{"formula": "α-cristobalite SiO2(101) surface with a coverage of 4.9 F/nm²", "case": "etch step (*O)2SiF2 + ClF3(g) → (*O)SiF3 + *OClF2 (ClF3 breaking the Si-O back bond; once the site has reacted with 1 HF), 1.63 nm² cell", "xc": "HSE06-D3(BJ)//r²SCAN+rVV10 with a ωB97M-V cluster correction", "remark": "r2SCAN+rVV10 missed its lab check on barriers; a lower path may exist; other bonds change too", "reverse barrier [eV]": 0.81}
{"formula": "dangling bond on a Si atom with two Si-Ge bonds and one Si-O bond near the interface of a HfO2/SiO2 gate stack on Si0.75Ge0.25(001) pseudomorphically strained to Si", "case": "0.4 Å into the Si0.75Ge0.25 from interface 4, the lower (001) face of Si0.75Ge0.25 against SiO2, total charge 0, reaction: Si-H + HF → Si-F + H2", "xc": "DFT-HSE06", "remark": "one path at one site in one model; an end point may not be fully relaxed; the products have a lower arrangement; not checked against measurements", "reverse barrier [eV]": 2.59}
{"formula": "Ga DB backed by three N atoms near the interface of SiO2 with the polar faces of Al0.25Ga0.75N", "case": "0.6 Å into the Al0.25Ga0.75N from interface 1, the metal face, (0001), of Al0.25Ga0.75N against SiO2, total charge +1, reaction: Ga-H + H on an anion → bare Ga + H2", "xc": "DFT-HSE06", "remark": "one path at one site in one model; not checked against measurements", "reverse barrier [eV]": 0.11}
{"formula": "a Ga dangling bond (backed by two As and one O) near the interface of Al2O3 on cation-terminated In0.5Ga0.5As(001)", "case": "0.5 Å into the In0.5Ga0.5As from interface 2, the lower cation-terminated (001) face of In0.5Ga0.5As against Al2O3, total charge 0, reaction: Ga• + H2 → Ga-H + H", "xc": "r²SCAN+rVV10", "remark": "one path at one site in one model; the released atom ends up bonded, not free; the end is hardly a minimum; not checked against measurements", "reverse barrier [eV]": 0.02}
{"formula": "amorphous Al2O3 with 7.2 OH per nm²", "case": "etch step *Al + *OH + HCl(g) + H2O(g) → *Al-Cl + H2O(g) + H2O(g) (HCl turning OH into H2O, with H2O as the proton's relay), 1.11 nm² cell", "xc": "RPBE//r²SCAN+rVV10", "remark": "not checked against measurements; a barrierless path may exist; a higher saddle may lie on the way; one patch of a glass that a learned potential made; other bonds change too; the saddle covers only a later part of the step; the saddle covers only part of the step; the saddle may be that of another motion; the surface is metastable, as it has a lower form", "reverse barrier (from the adsorbed products) [eV]": 0.11}
{"formula": "clean GaAs(001)-c(4×4)β surface", "case": "reaction PH2C(CH3)3(g) → PHC(CH3)3* + H* (dissociative adsorption) at the two atoms of one dimer (bare As and bare As), the dimer is the middle one of its block, 1.28 nm² cell", "xc": "r²SCAN+rVV10", "remark": "this method missed its lab check on barriers; other bonds change too", "reverse barrier [eV]": 0.52}
{"formula": "an O vacancy near the interface of Al2O3 on GaN(0001)", "case": "1.1 Å into the amorphous Al2O3 from interface 2, the N face, (000-1), of GaN against Al2O3, total charge 0, reaction: among the atoms of the O vacancy + H2, a step that breaks O-Al, Al-O, Al-Al, Al-H and O-H and forms Al-O, Al-H, Al-H, Al-O, Al-H, Al-O and Al-H", "xc": "r²SCAN+rVV10", "remark": "one path at one site in one model; a more direct path may be much lower; not checked against measurements", "reverse barrier [eV]": 2.34}
{"formula": "Si(100)-(2×1), with one OH and one H on each dimer, and every OH on the same side of the row", "case": "etch step (*Si)2(*SiH)Si(OH) + HBr(g) → (*Si)2(*SiH)SiBr + H2O(g) (HBr replacing OH), 1.18 nm² cell", "xc": "HSE06-D3(BJ)//r²SCAN+rVV10", "remark": "r2SCAN+rVV10 missed its lab check on barriers; a higher saddle may lie on the way; the saddle covers only a later part of the step; the saddle covers only part of the step", "reverse barrier (from the adsorbed products) [eV]": 0.67}
{"formula": "fluorinated rutile SnO2(110), with 4.7 terminal F and 4.7 bridging F per nm²", "case": "etch step *SnF + *O + HF(g) + HF(g) → *SnF-F + *O-H + HF(g) (HF splitting its H-F bond over SnF and O, with a second HF as the proton's relay), 1.29 nm² cell", "xc": "r²SCAN+rVV10", "remark": "not checked against measurements; a higher saddle may lie on the way; other bonds change too; sensitive to the slab's thickness; the product isn't quite the equation's; the saddle covers only a later part of the step; the saddle covers only part of the step", "reverse barrier (from the adsorbed products) [eV]": 0.11}
{"formula": "clean p(2×2)-reconstructed Ge(100) surface with buckled dimers", "case": "etch step (*Ge)2(*GeBr)GeBr → (*Ge)2GeBr2 + *Ge (Br moving from its neighbour; once the site has reacted with 1 Br2), 1.28 nm² cell", "xc": "rev-vdW-DF2//r²SCAN+rVV10", "remark": "r2SCAN+rVV10 missed its lab check on barriers; other bonds change too; the product isn't quite the equation's; the saddle covers only part of the step; the saddle may be that of another motion", "reverse barrier [eV]": 0.43}
{"formula": "O vacancy near the interface of orthorhombic Hf0.5Zr0.5O2(100) on amorphous SiO2", "case": "1.8 Å into the amorphous SiO2 from interface 1, total charge 0, reaction: Si-Si + a free H atom → Si• + H-Si, or a bridge of H", "xc": "DFT-HSE06", "remark": "one path at one site in one model; an end point may not be fully relaxed; may include a change elsewhere in the stack; the path dips below its end; not checked against measurements", "reverse barrier [eV]": 0.49, "reaction energy (final less initial state) [eV]": -0.43}
{"formula": "fluorinated wurtzite ZnO(10-10), with 11.9 F per nm²", "case": "ligand transfer F* + Si(CH3)3(NMe2) → NMe2* + SiF(CH3)3, which hands NMe2 to a top Zn atom (originally bonded to 4 F and 1 O), 1.34 nm² cell", "xc": "HSE06-D3(BJ)//r²SCAN+rVV10", "remark": "r2SCAN+rVV10 missed its lab check on barriers; a higher saddle may lie on the way; a spin crossing wasn't calculated; its electronic state is in doubt; the barrier may be largely the molecule's release from another site; the path was followed in a higher electronic state; the surface is metastable, as it has a lower form", "reverse barrier (from the adsorbed products) [eV]": 0.24}
{"formula": "a Si dangling bond (backed by three Si) near the interface of Si2N2O on Si(001)", "case": "1.0 Å into the Si from interface 2, total charge 0, reaction: Si• + H2 → Si-H + H", "xc": "LC-ωPBE", "remark": "one path at one site in one model; the released atom ends up bonded, not free; an end point may not be fully relaxed; the path dips below its end; the same calculation in HSE06 missed its lab check", "reverse barrier [eV]": 0.84, "reaction energy (final less initial state) [eV]": -0.02}
{"formula": "ordinary oxygen site in the vicinity of the interface of amorphous Al2O3 on amorphous In3GaZn2O8", "case": "4.2 Å into the amorphous In3GaZn2O8 from interface 2, total charge +1, reaction: O-H → H on another O, sought towards the channel's middle", "xc": "DFT-r2SCAN", "remark": "one path at one site in one model; the products have a lower arrangement; not checked against measurements", "reverse barrier [eV]": 0.43, "reaction energy (final less initial state) [eV]": -0.22}
{"formula": "V_O near the a-HfO2/a-In3GaZn2O8 interface", "case": "1.2 Å into the amorphous HfO2 from interface 2, total charge +1, reaction: H in the O vacancy → the vacancy + H on a nearby anion", "xc": "DFT-r2SCAN", "remark": "one path at one site in one model; the products have a lower arrangement; not checked against measurements", "reverse barrier [eV]": 0.31, "reaction energy (final less initial state) [eV]": 1.38}
{"formula": "Si4O5N2/Si(001) interface with a nearby oxygen vacancy", "case": "0.3 Å into the amorphous Si4O5N2 from interface 1, total charge 0, reaction: Si-Si + H2O → Si-OH + H-Si", "xc": "DFT-HSE06", "remark": "one path at one site in one model; an end point may not be fully relaxed; more than one step, with one saddle converged; the path dips below its end; not checked against measurements", "reverse barrier [eV]": 0.86}
{"formula": "SiO2/Si(110)", "case": "Si dangling bond (backed by three Si, a centre of the Pb family) near the interface, 0.7 Å into the Si from interface 2, total charge 0, reaction: Si• + H2O → Si-OH + H", "xc": "DFT-HSE06", "remark": "one path at one site in one model; the bonds that change differ from those named; the released atom ends up bonded, not free; the products have a lower arrangement; not checked against measurements", "reverse barrier [eV]": 0.56}
{"formula": "amorphous Si3N4 surface terminated with 4.3 NH2 and 4.3 NH per nm²", "case": "etch step (*N)2(*NH)Si(NH2) + HF(g) → (*N)2SiF(NH2)···*NH2 (HF adding across the Si-N back bond (to *NH)), at the Si that starts bonded to N at 1.71, N at 1.71, N at 1.81 and N at 1.85 Å, 1.16 nm² cell", "xc": "RPBE//r²SCAN+rVV10", "remark": "r2SCAN+rVV10 missed its lab check on barriers; a lower path may exist; its edge-sharing tetrahedra may be unusually reactive; one patch of a glass that a learned potential made; one site of one small amorphous model; other bonds change too; the surface is metastable, as it has a lower form", "reverse barrier [eV]": 3.62}
{"formula": "dangling bond of N3≡Ga• type near the GaN(0001)/Al2SiO5 interface", "case": "0.9 Å into the GaN from interface 1, the Ga face, (0001), of GaN against Al2SiO5, total charge 0, reaction: Ga• + HF → Ga-F + H", "xc": "DFT-r2SCAN", "remark": "one path at one site in one model; not checked against measurements", "reverse barrier [eV]": 0.67}
{"formula": "a regular O atom near the interface of amorphous Al2O3 on ZnO(11-20)", "case": "1.3 Å into the amorphous Al2O3 from interface 2, total charge +1, reaction: O-H → H on another O, sought towards the channel's middle", "xc": "DFT-HSE06", "remark": "one path at one site in one model; not checked against measurements", "reverse barrier [eV]": 0.54}
{"formula": "regular zinc-oxygen bond near the interface of amorphous HfO2 on amorphous InGaZn4O7", "case": "0.2 Å into the amorphous HfO2 from interface 1, total charge 0, reaction: among the atoms of Zn-O + H2O, a step that breaks O-Hf and O-H and forms Ga-O, Zn-O, Zn-O, O-Hf and O-H", "xc": "RPBE", "remark": "one path at one site in one model; a more direct path may be much lower; the products have a lower arrangement; not checked against measurements", "reverse barrier [eV]": 0.12}
{"formula": "an N dangling bond (backed by two Si) near the interface of Si3N4 on Si(001)", "case": "3.0 Å into the amorphous Si3N4 from interface 1, total charge 0, reaction: N• + H2 → N-H + H", "xc": "r²SCAN+rVV10", "remark": "one path at one site in one model; the released atom ends up bonded, not free; an end point may not be fully relaxed; not checked against measurements", "reverse barrier [eV]": 1.05}
{"formula": "N vacancy near the Si3N4/polar-Al0.25Ga0.75N interfaces", "case": "1.4 Å into the Al0.25Ga0.75N from interface 1, the metal face, (0001), of Al0.25Ga0.75N against Si3N4, total charge +2, reaction: H in the N vacancy → the vacancy + H on a nearby anion", "xc": "DFT-r2SCAN", "remark": "one path at one site in one model; the products have a lower arrangement; not checked against measurements", "reverse barrier [eV]": 1.12, "reaction energy (final less initial state) [eV]": 1.13}
{"formula": "fluorinated β-Ga2O3(010), with 11.6 F per nm²", "case": "ligand transfer F* + HI → I* + HF, which hands I to a top Ga atom (originally bonded to 3 F and 2 O), 1.37 nm² cell", "xc": "rev-vdW-DF2//r²SCAN+rVV10", "remark": "r2SCAN+rVV10 missed its lab check on barriers; a higher saddle may lie on the way; the saddle covers only a later part of the step; the saddle covers only part of the step; the saddle may be that of another motion; the surface is metastable, as it has a lower form", "reverse barrier (from the adsorbed products) [eV]": 0.50}
{"formula": "regular Al-O bond near the interface of Al2O3 on Ga-terminated GaAs(001)", "case": "1.2 Å into the amorphous Al2O3 from interface 1, the upper cation-terminated (001) face of GaAs against Al2O3, total charge 0, reaction: Al-O + HF → Al-F + H-O", "xc": "DFT-HSE06", "remark": "one path at one site in one model; the bonds that change differ from those named; may include a change elsewhere in the stack; not checked against measurements", "reverse barrier [eV]": 1.57}
{"formula": "ordinary oxygen site in the vicinity of the interface of amorphous HfO2 on amorphous InGa3Zn2O8", "case": "1.4 Å into the amorphous InGa3Zn2O8 from interface 1, total charge +1, reaction: O-H → H on another O, sought towards the channel's middle", "xc": "HISS", "remark": "one path at one site in one model; the products have a lower arrangement; not checked against measurements", "reverse barrier [eV]": 0.21, "reaction energy (final less initial state) [eV]": -0.02}
{"formula": "Si0.5Ge0.5(100)-(2×1), with one F on each dimer atom", "case": "etch step F(g) → F (on its neighbour Si), with the surface's Si-Si parted (the first reaction of F• near the Ge-Si dimer bond of (*Ge)2(*SiF)GeF), 1.22 nm² cell", "xc": "rev-vdW-DF2//r²SCAN+rVV10", "remark": "r2SCAN+rVV10 missed its lab check on barriers; a barrierless path may exist; a lower path may exist; a structure isn't fully relaxed; another bond may react more easily; its electronic state is in doubt; one random arrangement of the alloy; semilocal DFT tends to lower or remove radicals' barriers; the etchant has already bound at the start; the saddle covers only part of the step; the saddle may be that of another motion", "reverse barrier [eV]": 0.79}
{"formula": "an O vacancy near the interface of amorphous Al2O3 on β-Ga2O3(-201)", "case": "1.1 Å into the amorphous Al2O3 from interface 1, total charge +2, reaction: H in the O vacancy + H on a nearby anion → the vacancy + H2", "xc": "DFT-r2SCAN", "remark": "one path at one site in one model; the products have a lower arrangement; not checked against measurements", "reverse barrier [eV]": 0.13}
{"formula": "dangling bond of Si3≡Si• type near the Si(001)/Al2O3 interface", "case": "0.9 Å into the Si from interface 1, the upper (001) face of Si against Al2O3, total charge 0, reaction: Si• + HF → Si-F + H", "xc": "DFT-HSE06", "remark": "one path at one site in one model; the released atom ends up bonded, not free; more than one step, with one saddle converged; not checked against measurements", "reverse barrier [eV]": 0.47}
{"formula": "dangling bond of Si3≡Si• type near the Si(001)/HfO2 interface", "case": "0.6 Å into the Si from interface 1, the upper (001) face of Si against HfO2, total charge 0, reaction: Si-H → bare Si + H in a nearby bond", "xc": "HISS", "remark": "one path at one site in one model; the products have a lower arrangement; the same calculation in HSE06 missed its lab check", "reverse barrier [eV]": 0.69, "reaction energy (final less initial state) [eV]": 1.98}
{"formula": "Ge dangling bond bonded to two O atoms and one Ge atom near the interface between GeO2 and Ge(001) in model 2", "case": "1.1 Å into the amorphous GeO2 from interface 1, total charge 0, reaction: Ge• + HF → Ge-F + H", "xc": "DFT-r2SCAN", "remark": "one path at one site in one model; a route with other bond changes is lower; an end point may not be fully relaxed; more than one step, with one saddle converged; not checked against measurements", "reverse barrier [eV]": 0.62}
{"formula": "GaN(0001), with three Cl for every four top Ga atoms", "case": "etch step *GaCl + *N + HF(g) + H2O(g) → *GaCl-F + *N-H + H2O(g) (HF splitting its H-F bond over GaCl and N, with H2O as the proton's relay), at a site where one N atom starts bonded to Ga at 1.93, Ga at 1.94, Ga at 1.95, Ga at 1.98 Å, 1.05 nm² cell", "xc": "rev-vdW-DF2//r²SCAN+rVV10", "remark": "not checked against measurements; a higher saddle may lie on the way; other bonds change too; the polar slab has an unscreened field; the product isn't quite the equation's; the saddle covers only a later part of the step; the saddle covers only part of the step", "reverse barrier (from the adsorbed products) [eV]": 0.92}